Simulation summary

Q: What does r2SCAN on r2SCAN+rVV10 geometries give for an isolated slab with 6 metal-atom layers built from bulk ferroelectric Pca21 HfO2 in the (100) orientation (magnesium substituted for hafnium in the outermost cation layer, 1 Mg and 1 oxygen vacancy per 51 Å² (1×2) cell, bare surfaces, polar axis along c) (remark: the same calculation in r2SCAN+rVV10 missed its lab check; the doped film is only metastable; the doped film is only metastable with the dopants in the middle; includes a rearrangement of a face with the dopants in the middle)?
A: The E_seg, energy with the dopant at the segregated site minus that with it at the film center is -1.295 eV per Mg.